Computed values

compound, space group, system, theory, vacuum work function [eV]
(1 0 1) BaNb4O6 surface, "P4/mmm, #123", half a layer of BaNb termination above NbO2, DFT-r2SCAN, 2.81